DFT results

| formula | symmetry | functional | remark | ω_max(Γ) [cm⁻¹] |
|---|---|---|---|---|
| F₆MgZn₂ | No. 162 | r2SCAN meta-GGA | without LO-TO splitting | 481 |
| AsInO₃ | No. 160 | r2SCAN meta-GGA | without LO-TO splitting | 759 |
| AgBa₃F₇ | No. 63 | r2SCAN meta-GGA | has imaginary modes; without LO-TO splitting | 337 |
| Gd₄Hf₃O₁₂ | No. 2 | r2SCAN meta-GGA | without LO-TO splitting | 725 |